a 3-atom Rh cluster on Si(110), with one H on each top Si atom, lowest form found, including any reaction with the surface by rev-vdW-DF2 (remark: the same calculation in r2SCAN+rVV10 missed its lab check; it reacts with the surface, and a lower structure may well be missing) -> energy gain per atom on clustering of isolated adatoms (positive if clustering is favourable) 0.82 eV, ΔE per atom relative to bulk metal 0.87 eV, E_bind per atom, free-atom reference (positive = stable) 5.24 eV
a 4-atom Sn cluster on bare TiN(100), lowest form found, unreacted with the surface by r2SCAN+rVV10 (remark: this method missed its lab check) -> energy gain per atom on clustering of isolated adatoms (positive if clustering is favourable) 0.20 eV, energy cost of splitting off one atom as an isolated adatom 0.24 eV, E_bind per atom, free-atom reference (positive = stable) 3.21 eV, binding energy relative to separate adsorbed clusters of 2 and 2 atoms (positive if bound) 0.03 eV
supported Ru_5 cluster on bare α-Al2O3(0001), lowest total energy among the structures sampled, no cluster-surface reaction by r2SCAN+rVV10 (remark: this method missed its lab check; the flat form isn't level) -> energy gain per atom on clustering of isolated adatoms (positive if clustering is favourable) 2.19 eV, energy cost of splitting off one atom as an isolated adatom 2.69 eV, ΔE per atom relative to bulk metal 2.64 eV, E_bind per atom, free-atom reference (positive = stable) 4.03 eV, binding energy relative to separate adsorbed clusters of 3 and 2 atoms (positive if bound) 3.43 eV
a 2-atom Mo cluster on α-cristobalite SiO2(101) with 4.9 Si-CH3 per nm², lowest form found, unreacted with the surface by DFT-PBEsol (remark: the same calculation in r2SCAN+rVV10 missed its lab check; rests on an intact structure that is metastable against reacting with the surface) -> energy gain per atom on clustering of isolated adatoms (positive if clustering is favourable) 2.34 eV, energy cost of splitting off one atom as an isolated adatom 4.69 eV, ΔE per atom relative to bulk metal 4.65 eV, E_bind per atom, free-atom reference (positive = stable) 2.47 eV
6-atom Au cluster on Ru(0001), with a full layer of H in fcc hollows, lowest total energy among the structures sampled, no cluster-surface reaction by r2SCAN+rVV10 (remark: this method missed its lab check; a larger cell may hold a lower, longer shape; rests on an intact structure that is metastable against reacting with the surface) -> energy gain per atom on clustering of isolated adatoms (positive if clustering is favourable) 0.69 eV, energy cost of splitting off one atom as an isolated adatom 0.86 eV, ΔE per atom relative to bulk metal 0.90 eV, E_bind per atom, free-atom reference (positive = stable) 2.92 eV, binding energy relative to separate adsorbed clusters of 4 and 2 atoms (positive if bound) 1.31 eV, binding energy relative to separate adsorbed clusters of 3 and 3 atoms (positive if bound) 0.84 eV
In4 on S-deficient monolayer MoS2 (freestanding, one S vacancy per 16 top S sites), lowest total energy among the structures sampled, no cluster-surface reaction by HSE06+D3(BJ)//r2SCAN+rVV10 (remark: the same calculation in r2SCAN+rVV10 missed its lab check; each separated part has a vacancy of its own; the program warned about an electronic state; the flat form isn't level) -> energy gain per atom on clustering of isolated adatoms (positive if clustering is favourable) -0.41 eV